According to r2SCAN+rVV10, the etch step (*O)SiF3 + HCl(g) → *OH + SiClF3(g) (HCl breaking the last Si-O back bond; once the site has reacted with 2 HF) on a-SiO2 with 4.1 OH/nm² (Si site, starting bonds (Å): F 1.56, F 1.57, F 1.57, O 1.60, cell 1.45 nm²) (remark: one patch of a glass that a learned potential made; one site of one small amorphous model; the surface is metastable, as it has a lower form) has a ZPE correction to the activation energy from the adsorbed state of 0.01 eV, a difference in zero-point vibrational energy between the transition state and the separated reactants of 0.06 eV, a ZPE correction to E_ads before reaction of 0.05 eV and a zero-point correction to ΔEr, non-interacting reactants to non-interacting products of 0.11 eV.
At the r2SCAN+rVV10 level, the reaction F* + H* → HF(g) (recombinative desorption) at the two atoms of one dimer (Si-F and Si-H) on otherwise H-covered Si(001)-2×1 (2.36 nm² cell) (remark: the saddle may be that of another motion) shows a zero-point correction to the activation barrier of 0.00 eV.